Formula; Space group; Theory; Heat of formation [eV per atom]
VNi2Ru; P4/mmm; DFT (r2SCAN); -0.21